monoclinic (P21/c) HfO2 with Mg on 6.25% of the cation sites and compensating vacancies on 3.12% of the O sites, clamped to the polar phase's (111) plane at -2% biaxial strain, in its own lowest orientation, one quasi-random Hf30Mg2O62 cell; r2SCAN+rVV10 (remark: the monoclinic phase is strongly distorted); effective coordination number of Mg 5.2; average bond length of Mg 2.081 angstrom; effective coordination number of Hf 6.4; average bond length of Hf 2.111 angstrom; effective coordination number of O 3.3; average bond length of O 2.113 angstrom